According to r2SCAN, a neutral Cu-on-Sn antisite in Ag2CuSn (space group P4/mmm) (32-atom cell, from the pure elements) (remark: doubtful) has a formation energy of 0.2 eV.
According to r2SCAN+rVV10, a neutral Te vacancy (site 4 of 4) in PtSeTe (space group P3m1) (36-atom cell, from the pure elements) has a formation energy of 1.7 eV.
According to MACE-MPA-0 (machine-learned potential), a neutral Au vacancy in AuCu4 (space group C2/m) (30-atom cell, Au-rich) has a formation energy of 1.4 eV.
At the HSE06 level, a neutral Pt vacancy in K2PtTe2 (space group C2/m) (35-atom cell, from the pure elements) (remark: doubtful: it includes the strain energy of another functional's geometry) shows a formation energy of 2.8 eV.
At the HSE06 level, neutral O in an interstitial position (O<sub>i</sub>) in Ba<sub>4</sub>Sn<sub>2</sub>Bi<sub>5</sub> (space group No. 2) (relative to the pure elements, supercell of 33 atoms) (remark: doubtful: it includes the strain energy of another functional's geometry) shows a formation energy of -2.9 eV.
According to HSE06, neutral C in an interstitial position (C<sub>i</sub>) in Ba<sub>2</sub>LaTi<sub>2</sub>O<sub>7</sub> (space group No. 139) (relative to the pure elements, supercell of 24 atoms) (remark: doubtful: it includes the strain energy of another functional's geometry) has a formation energy of 2.9 eV.
At the HSE06 level, a neutral missing Al atom (VAl) in YAlO<sub>3</sub> (space group No. 167) (relative to the pure elements, supercell of 40 atoms) shows a formation energy of 14.0 eV.
According to r2SCAN+D3(BJ)-ATM, a neutral missing Ti atom (VTi) in BaTi<sub>2</sub>Nb<sub>2</sub>O<sub>6</sub> (space group No. 123) (relative to the pure elements, supercell of 33 atoms) has a formation energy of 4.6 eV.
At the r2SCAN+rVV10 level, a neutral Hf antisite on the Zr site (HfZr) in HfZr<sub>2</sub>TiO<sub>8</sub> (space group No. 12) (relative to the pure elements, supercell of 36 atoms) shows a formation energy of -0.3 eV.
At the PBEsol level, a neutral Cs vacancy in Cs2PbCl2At2 (space group I4/mmm) (35-atom cell, from the pure elements) shows a formation energy of 3.9 eV.
According to r2SCAN+SOC, a neutral missing Zn atom (VZn) (next to 3 Se and 1 Te) in Cd<sub>5</sub>Zn<sub>3</sub>Se<sub>2</sub>Te<sub>6</sub> (space group No. 160) (relative to the pure elements, supercell of 48 atoms) (remark: doubtful: it includes the strain energy of another functional's geometry) has a formation energy of 2.5 eV.
According to vdW-DF-cx, a neutral missing In atom (VIn) (site 3 of 5) in In<sub>5</sub>Ga<sub>3</sub>P<sub>8</sub> (space group No. 8) (relative to the pure elements, supercell of 32 atoms) (remark: doubtful: it includes the strain energy of another functional's geometry) has a formation energy of 3.7 eV.
At the HSE06+D3(BJ) level, the neutral Ga self-interstitial (Ga<sub>i</sub>) in Ga<sub>4</sub>TeSe<sub>3</sub> (space group No. 11) (relative to the pure elements, supercell of 32 atoms) (remark: doubtful: it includes the strain energy of another functional's geometry) shows a formation energy of 1.8 eV.
According to TM, a neutral Hf vacancy in MgHfNi2Bi2 (space group Fdd2) (24-atom cell, from the pure elements) (remark: doubtful: it includes the strain energy of another functional's geometry) has a formation energy of 2.5 eV.
At the MACE-MPA-0 (machine-learned potential) level, a neutral missing N atom (Va<sub>N</sub>) (site 2 of 4) in V<sub>3</sub>Mo<sub>5</sub>N<sub>8</sub> (space group No. 10) (relative to the pure elements, supercell of 32 atoms) shows a formation energy of 1.6 eV.
According to SCAN+rVV10, a neutral missing Pd atom (VPd) (site 1 of 2) in CaYPd<sub>6</sub> (space group No. 187) (relative to the pure elements, supercell of 24 atoms) (remark: doubtful: it includes the strain energy of another functional's geometry) has a formation energy of 1.2 eV.
At the r2SCAN level, a neutral I vacancy (site 1 of 2) in BaSrTl2I6 (space group R3) (30-atom cell, from the pure elements) shows a formation energy of 3.6 eV.
According to LDA, a neutral Te vacancy (site 2 of 3) in Sc5SbTe5 (space group P-1) (33-atom cell, from the pure elements) (remark: doubtful: it includes the strain energy of another functional's geometry) has a formation energy of 3.9 eV.
At the PBEsol+D3 level, neutral H in an interstitial position (H<sub>i</sub>) in CsRbIn<sub>2</sub>O<sub>2</sub> (space group No. 8) (relative to the pure elements, supercell of 36 atoms) (remark: doubtful: it includes the strain energy of another functional's geometry) shows a formation energy of 0.5 eV.
At the OFR2 level, a neutral missing Se atom (VSe) (site 7 of 10) in Nb<sub>3</sub>Se<sub>5</sub> (space group No. 1) (48-atom host supercell, Nb-rich regime) (remark: doubtful: it includes the strain energy of another functional's geometry) shows a formation energy of 1.7 eV.
According to PBEsol, the neutral Se self-interstitial (Se<sub>i</sub>) in MnCr<sub>2</sub>Se<sub>4</sub> (space group No. 2) (relative to the pure elements, supercell of 28 atoms) has a formation energy of 2.8 eV.
At the SOGGA level, a neutral Sb antisite on the Te site (SbTe) in Sb<sub>3</sub>Te<sub>2</sub> (space group No. 166) (65-atom host supercell, Te-rich regime) (remark: doubtful: it includes the strain energy of another functional's geometry) shows a formation energy of 0.7 eV.
At the HSE06 level, neutral C in an interstitial position (C<sub>i</sub>) in Hf<sub>10</sub>In<sub>3</sub>Sb<sub>3</sub> (space group No. 189) (relative to the pure elements, supercell of 32 atoms) (remark: doubtful: it includes the strain energy of another functional's geometry) shows a formation energy of -2.6 eV.
According to PBEsol, the neutral Zr self-interstitial (Zr<sub>i</sub>) in Zr<sub>4</sub>SnS<sub>8</sub> (space group No. 166) (relative to the pure elements, supercell of 26 atoms) has a formation energy of -1.3 eV.